{"formula": "ordered Ge0.375Sn0.375Si0.25", "sg": "Cm, monoclinic", "xc": "DFT (PBEsol)", "volume per atom [A^3/atom]": 26.1}